DFT results

formula & space group & system & theory & remark & result \\
\hline
reaction Ru(dmbd)(CO)2* → Ru(CO)2* + dmbd* on Al-terminated RuAl(100) & - & dmbd: 2,3-dimethylbutadiene & optB88-vdW//rev-vdW-DF2 & this method puts whole depositions too far uphill & reaction energy with each species adsorbed separately -0.83 eV \\
Hf-Ni compound Hf$_{9}$Ni$_{11}$ & I4/m, tetragonal & r2SCAN structure & LAK & - & ⟨v$_{F}$⟩ 2.87 ×10⁵ m/s \\
the gas-phase ion-pair formation e⁻ + Si(OMe)3(OtBu) → Si(OMe)2(OtBu)⁺ + OCH3⁻ + e⁻ & - & - & B2GP-PLYP-D3(BJ)//ωB97X-D3(BJ) & not checked against measurements & E$_{th}$ (thermochemical, 0 K) 9.54 eV \\
niobium carbide (Nb$_{4}$C$_{3}$) & Pm$\bar{3}$m, cubic & - & rev-vdW-DF2 & has imaginary modes & minimum C-C distance 3.140 Å; minimum C-Nb distance 2.220 Å; minimum Nb-Nb distance 3.140 Å \\
ZB GaAs & - & missing As atom, charge +1, atom: As with 4 Ga at 2.40 to 2.49 Å, 4.0 Å from the defect & HSE06 ΔSCF on r2SCAN geometries & such values missed their lab check; one k-point can split like atoms by about 0.3 eV & As 3d binding energy shift with respect to the pristine bulk 0.38 eV \\
H-terminated Si(110) (apart from the reaction site) & - & band of the rock of SiH3 bonded to Si (mixed with the motion of the slab's own bonds; 2 modes per cell) at the reacting site after the step SiH3Cl(g) → SiH3* + Cl* (at two bonded surface atoms (bare Si and bare Si)), 1.3 nm² cell & r2SCAN+rVV10 & the product may have lower forms & relative contribution of the named vibration to the band 67 % \\
zinc blende Si$_{0.5}$Ge$_{0.5}$ & - & Y replacing Si, an ordered alloy, net spin 1 μB at charge 0 and 0 μB at charge -1 & DD-r2SCAN & - & transition level ε(0/−) measured from the VBM 0.40 eV; transition level ε(0/−) measured down from the CBM 0.69 eV \\
gas-phase dissociation Ru(EtCp)(CO)⁺ → Ru(EtCp) + CO⁺ & - & - & ωB97M-V//ωB97X-D3(BJ) & not checked against measurements & reaction energy for dissociation at 0 K 10.22 eV \\